| compound | space group | case | theory | remark | relative enthalpy ΔH vs. the I222 polymorph [meV atom⁻¹] |
|---|---|---|---|---|---|
| tetragonal ordered In0.5Ga0.5Te | I4/mcm, #140 | at 4 GPa, started as P4/ncc | SCAN | doubtful: it includes the strain energy of another functional's geometry | -56.40 |